DFT results

When Rb2PbSnSb2 (P3m1) is calculated with r²SCAN shifted to the HSE06 gap+SOC, the theoretical onset above band gap is 0.16 eV, the onset of direct absorption at 10 per μm is 1.53 eV, the direct absorption at 589 nm is 26 per μm and the efficiency of an ideal solar cell 0.5 μm thick by direct absorption is 6.6 %.
When the lithium silver plutonium sulfide Li₄AgPu₃S₈ (R3̄m) is calculated with r2SCAN, the net magnetic moment is 0.81 μB per atom.
When the actinium bismuth arsenide AcBiAs₂ (Pm) is calculated with r²SCAN+rVV10, the energy above hull is 54 meV/atom, the cohesive energy is 3.99 eV/atom, the density is 7.71 g/cm³ and the formation energy with spin-orbit coupling is -0.828 eV/atom.
When the scandium nickel antimonide Sc₁₂Ni₅Sb (Immm) is calculated with r2SCAN, the nearest neighbours (Ni–Ni) is 2.40 Å, the nearest neighbours (Sc–Ni) is 2.44 Å and the nearest neighbours (Sc–Sb) is 3.10 Å.
When Fe5NiSi2 (P-4m2) is calculated with r2SCAN, the permittivity at 633 nm (ε1) is -1.1 and the permittivity at 633 nm (ε2) is 22.
We ran r2SCAN on Sc4AuSiC2 (P-6m2) and found that its resistivity times mean free path along worst axis is 102 ×10⁻¹⁶ Ω m².
We ran r2SCAN on Sr₂HfGeO₆ (P4/mmm) and found that its quadrupole coupling size (Hf) is 2614 MHz, its highest NQR line (Hf) is 560 MHz, its field gradient Vzz (Ge) is -13.4 ×10²¹ V/m², its field gradient's asymmetry (Ge) is 0.00, its quadrupole coupling size (Ge) is 63.6 MHz and its highest NQR line (Ge) is 10.6 MHz.
When Y₄CuC₂S (P6̄m2) is calculated with r2SCAN, the mean Bader basin volume (Y) is 15.0 Å³, the mean Bader basin volume (Cu) is 27.1 Å³, the mean Bader basin volume (C) is 20.8 Å³ and the mean Bader basin volume (S) is 26.8 Å³.